Simulation summary

We ran scalar-relativistic MP2 on the He + Br system (two neutral atoms in free space) (lowest state found, E(AB) − E(A) − E(B)) (remark: not checked against measurements) and found that its two-body interaction energy at 0.07 Å separation is 8451.6 eV, its two-body interaction energy at 0.1 Å separation is 4951.7 eV, its two-body interaction energy at 0.125 Å separation is 3448.1 eV, its two-body interaction energy at 0.15 Å separation is 2504.5 eV, its two-body interaction energy at 0.2 Å separation is 1431.7 eV and its two-body interaction energy at 0.25 Å separation is 890.1 eV.